Calculated properties

Compound, Symmetry, Case, Theory, Remark, Result
Y2Ir4CuP3, No. 115, -, DFT (r2SCAN), -, a-axis length 4.041 angstrom; c 9.798 angstrom
BaMnFeP2, No. 119, "(100) surface, 7.6 Å thick layer", BEEF-vdW, -, electronic DOS in a window of about ±0.2 eV centered on the Fermi energy 0.658 states/eV per atom; DOS spin polarization near E_F -31.05 %; maximum local spin moment 2.972 μB
Ti3W2Zn, -, "(110) thin film, ~9 Å thick, outermost Ti replaced by Hf", PBEsol+DMFT, -, max. long-lived d moment (PM state) 0.100 μB; largest instantaneous d-shell magnetic moment 1.629 μB; quasiparticle mass enhancement 1/Z 1.038
PtNi2Ag3O6, No. 12, -, DFT (r2SCAN), -, a-axis length 5.230 angstrom; b-axis lattice constant 9.042 angstrom; c 6.418 angstrom
Mn2CoAl, F-43m, "Ga substituting for Mn (next to 4 Co and 4 Mn), 1 in 16", DFT (r2SCAN), -, energy of substitution -0.32 eV
Zr3O, No. 167, "Co incorporated on the Zr sublattice (Co_Zr), 1/24 substitution", PBEsol+DMFT, -, max. long-lived d moment (PM state) 1.012 μB; largest instantaneous d-shell magnetic moment 1.662 μB
Pt13Ag3, No. 187, -, DFT (r2SCAN), -, electronic DOS in a window of about ±0.4 eV centered on the Fermi energy 1.010 states/eV per atom
W2V2S5Te3, No. 156, "neutral Cu interstitial (Cu_i), 36-atom supercell, referenced to the pure elements", SevenNet-l3i5 (machine-learned potential), doubtful: it includes the strain energy of another functional's geometry, defect formation enthalpy ΔH_f -0.08 eV
TaVN, No. 156, -, DFT (r2SCAN), -, a-axis length 2.991 angstrom; c 4.637 angstrom
alpha-Ga4GeO8, -, -, hybrid DFT (HSE06), -, calculated maximum gap around the Fermi energy 4.253 eV; calculated energy of the lowest unoccupied state relative to the highest occupied state 4.253 eV
Ti6MoCu, No. 139, "(100) surface, 6.4 Å thick layer", hybrid DFT (HSE06), -, work function Φ 4.08 eV
NaLaSe2, No. 166, "(10-10) surface, 12.5 Å thick layer", sX-LDA, -, calculated band gap E_g 2.19 eV
Zr2V3Al, R-3m, "Si substituting for Al, 1 in 4", DFT-PBEsol, -, energy of substitution -1.29 eV
Ca4Mg, No. 87, "(001) surface, 10.0 Å thick layer", r²SCAN+rVV10, -, electronic DOS in a window of about ±0.2 eV centered on the Fermi energy 1.106 states/eV per atom
La3Pt2Cu4, No. 12, -, MACE-MPA-0 (machine-learned potential), -, lowest q = 0 optical phonon frequency ν_opt (minus sign if imaginary) 44.71 cm⁻¹
Mg2Pb5S5Se2, No. 8, "neutral Se antisite on the Pb site (Se_Pb) (site 5 of 5), 42-atom supercell, referenced to the pure elements", OFR2, doubtful: it includes the strain energy of another functional's geometry, defect formation enthalpy ΔH_f 2.32 eV